Compound, Symmetry, System, Theory, Remark, Maximum zone-center phonon frequency (no LO-TO splitting) [cm-1]
rhombohedral Al5AsSb4, R3m, at 1.5 GPa, PET-MAD-S 1.6 (machine-learned potential), without LO-TO splitting, 363
trigonal Pb5SnS5Te, P3m1, -2% biaxial strain in the (11-20) plane, rVV10, without LO-TO splitting, 233
Mg3Cu3S4Te2, P3m1, at 2 GPa, DFT (r2SCAN), without LO-TO splitting, 417
trigonal HgZn5Te6, P3m1, -, Stillinger-Weber (force field), without LO-TO splitting, 276
rhombohedral KLaSe2, R-3m, on the lattice of KSmSe2, PET-OMat-S (machine-learned potential), without LO-TO splitting, 176
SrPtP, P63/mmc, -, PET-OMAD-S (machine-learned potential), without LO-TO splitting, 337
cubic ScRhNiZn, F-43m, -, HISS, without LO-TO splitting, 261
rhombohedral CsRbH2, R3m, -, DFT (r2SCAN), without LO-TO splitting, 740